Calculated properties

* MgNiIrSn (space group I-4m2, No. 119): r2SCAN elastic constant (C11) 234 GPa, elastic constant (C12) 99.3 GPa, elastic constant (C13) 144 GPa, elastic constant (C33) 195 GPa, elastic constant (C44) 90.4 GPa, elastic constant (C66) 83.5 GPa
* C11H12ClN3S2 (space group P-1, No. 2): r2SCAN+rVV10 nearest neighbours (H–N) 1.03 Å, nearest neighbours (C–H) 1.08 Å, nearest neighbours (C–N) 1.34 Å, nearest neighbours (C–C) 1.35 Å, nearest neighbours (C–S) 1.66 Å, nearest neighbours (H–Cl) 2.05 Å
* Ge2IF3 (space group C2221, No. 20): r2SCAN+rVV10 electron mass (along c) 0.59 m_e, electron mass (along a) 0.70 m_e, electron mass (along b) 4.6 m_e
* Ti2WSi6 (space group C222): r2SCAN states at the Fermi level 0.25 per eV per atom